First-principles data

At the r2SCAN shifted to the HSE06 gap level, tetragonal RbTlUO4 (I4mm) shows an onset of direct absorption at 1 per μm of 4.20 eV, a calculated onset above band gap of 0.47 eV, an onset of direct absorption at 10 per μm of 4.65 eV, a direct absorption at 589 nm of 0.00 per μm and an efficiency of an ideal solar cell 0.5 μm thick by direct absorption of 0.0 %. At the r2SCAN shifted to the HSE06 gap level, monoclinic NaLiScF5 (C2/c) shows an onset of direct absorption at 1 per μm of 9.31 eV, a calculated onset above band gap of 0.18 eV, an onset of direct absorption at 10 per μm of 9.45 eV, a direct absorption at 589 nm of 0.00 per μm and an efficiency of an ideal solar cell 0.5 μm thick by direct absorption of 0.0 %. According to r2SCAN+rVV10 shifted to the HSE06 gap, C11H19ClN2Pd (P-1) has an onset of direct absorption at 1 per μm of 3.90 eV, a calculated onset above band gap of 0.13 eV, an onset of direct absorption at 10 per μm of 4.13 eV, a direct absorption at 589 nm of 0.00 per μm and an efficiency of an ideal solar cell 0.5 μm thick by direct absorption of 0.1 %. At the r2SCAN shifted to the HSE06 gap level, rhombohedral LiDyS2 (R-3m) (remark: 4f levels left out) shows an onset of direct absorption at 1 per μm of 3.94 eV, a calculated onset above band gap of 1.10 eV, an onset of direct absorption at 10 per μm of 3.98 eV, a direct absorption at 589 nm of 0.00 per μm and an efficiency of an ideal solar cell 0.5 μm thick by direct absorption of 0.0 %. According to r2SCAN+rVV10 shifted to the HSE06 gap, tetragonal K3Sr2Cl7 (I4/mmm) has an onset of direct absorption at 1 per μm of 5.88 eV, a calculated onset above band gap of 0.19 eV, an onset of direct absorption at 10 per μm of 7.09 eV, a direct absorption at 589 nm of 0.00 per μm and an efficiency of an ideal solar cell 0.5 μm thick by direct absorption of 0.0 %. According to r2SCAN shifted to the HSE06 gap, rhombohedral Na3Sm3HfS8 (R-3m) (remark: 4f levels left out) has an onset of direct absorption at 1 per μm of 3.48 eV, a calculated onset above band gap of 0.70 eV, an onset of direct absorption at 10 per μm of 3.64 eV, a direct absorption at 589 nm of 0.00 per μm and an efficiency of an ideal solar cell 0.5 μm thick by direct absorption of 2.6 %. At the r2SCAN+rVV10 shifted to the HSE06 gap level, monoclinic C2H7N (P2_1/c) shows an onset of direct absorption at 1 per μm of 6.77 eV, a calculated onset above band gap of 0.01 eV, an onset of direct absorption at 10 per μm of 7.25 eV, a direct absorption at 589 nm of 0.00 per μm and an efficiency of an ideal solar cell 0.5 μm thick by direct absorption of 0.0 %. According to r2SCAN+rVV10 shifted to the HSE06 gap, triclinic C13H16O4 (P-1) has an onset of direct absorption at 1 per μm of 3.73 eV, a calculated onset above band gap of 0.02 eV, an onset of direct absorption at 10 per μm of 3.77 eV, a direct absorption at 589 nm of 0.00 per μm and an efficiency of an ideal solar cell 0.5 μm thick by direct absorption of 0.5 %. At the r2SCAN+rVV10 shifted to the HSE06 gap level, triclinic C24H26N2O18 (P-1) shows an onset of direct absorption at 1 per μm of 4.23 eV, a calculated onset above band gap of 0.04 eV, an onset of direct absorption at 10 per μm of 4.34 eV, a direct absorption at 589 nm of 0.00 per μm and an efficiency of an ideal solar cell 0.5 μm thick by direct absorption of 0.0 %. At the r2SCAN shifted to the HSE06 gap+SOC level, monoclinic Rb2UO2F4 (C2/m) shows an onset of direct absorption at 1 per μm of 5.95 eV, a calculated onset above band gap of 1.23 eV, an onset of direct absorption at 10 per μm of 6.42 eV, a direct absorption at 589 nm of 0.00 per μm and an efficiency of an ideal solar cell 0.5 μm thick by direct absorption of 0.0 %. At the r2SCAN+U shifted to the HSE06 gap level, BaFe2Nb2(PO4)6 (R3) shows an onset of direct absorption at 1 per μm of 4.20 eV, a calculated onset above band gap of 0.03 eV, an onset of direct absorption at 10 per μm of 4.42 eV, a direct absorption at 589 nm of 0.00 per μm and an efficiency of an ideal solar cell 0.5 μm thick by direct absorption of 0.0 %. According to r2SCAN+rVV10 shifted to the HSE06 gap, trigonal Ca2SeBr2 (P-3m1) has an onset of direct absorption at 1 per μm of 4.90 eV, a calculated onset above band gap of 0.66 eV, an onset of direct absorption at 10 per μm of 4.98 eV, a direct absorption at 589 nm of 0.00 per μm and an efficiency of an ideal solar cell 0.5 μm thick by direct absorption of 0.0 %.